First-principles data

The (010) surface of WP2 in Cmc21 (22.4 Å film) was studied in PET-MAD-S 1.6 (machine-learned potential), where its E_surf equals 1.31 J m-2.

Within PBE, Ga₅PAs₄ (112̄0) in R3m (4.0 Å thick film) is found to have an E_surf of 0.45 J m-2.

Within PBE, Ta₃Ge₂Si₄ (0 0 1) in C222 (6.7 Å thick film) is found to have an E_surf of 2.35 J m-2.

Within PBE, the (001) surface of MgCuAl2 in Cmcm (14.2 Å film) (remark: doubtful: it includes the strain energy of another functional's geometry) is found to have an E_surf of 1.35 J m-2.

Within LDA, Al₃P₂As (112̄0) in P3m1 (3.9 Å thick film) (remark: doubtful: it includes the strain energy of another functional's geometry) is found to have an E_surf of 0.83 J m-2.

The (001) surface of KNaTe in Pnma (14.1 Å film) was studied in PBE, where its E_surf equals 0.27 J m-2.

InAlSb₂ (112̄0) in R3m (11.2 Å thick film) was studied in PBEsol, where its E_surf equals 0.52 J m-2.

The (100) surface of lautite (CuAsS) in Pnma (16.8 Å film) was studied in PBE+D3 (remark: doubtful: it includes the strain energy of another functional's geometry), where its E_surf equals 0.74 J m-2.

Within MACE-MPA-0 (machine-learned potential), Al₄PAsSb₂ (0 1 0) in Cm (4.1 Å thick film) is found to have an E_surf of 0.49 J m-2.

Within PBE, the (100) surface of CaMnFeP2 in I-4m2 (5.7 Å film) (remark: doubtful: it includes the strain energy of another functional's geometry) is found to have an E_surf of 2.03 J m-2.

WGeSi (1 0 0) in I4mm (8.2 Å thick film) was studied in LDA (remark: doubtful: it includes the strain energy of another functional's geometry), where its E_surf equals 2.66 J m-2.

Within PBE, the (111) surface of PbF2 in Fm-3m (13.8 Å film) is found to have an E_surf of 0.19 J m-2.